Computed values

S on O's site in monoclinic HfO2 (P21/c) (charge +2, at a 3-fold site of O, C1 symmetry, atom: the defect's S, with 1 O and 3 Hf as neighbours) was studied in DFT-r2SCAN, where its on-site IFC along the stiffest principal axis (rest of the lattice fixed) equals 25.6 eV/Å², its intermediate principal value of the onsite force-constant tensor Φii (all other atoms clamped) equals 15.2 eV/Å² and its smallest eigenvalue of the on-site force-constant matrix with all other atoms held fixed equals 9.40 eV/Å².